Ti6PdPt (Pm-3, #200) / LDA / V/N: 15.0 Å^3/atom
Nb5Cr (Cmmm, #65), 20 GPa / r2SCAN+rVV10 / V/N: 15.3 Å^3/atom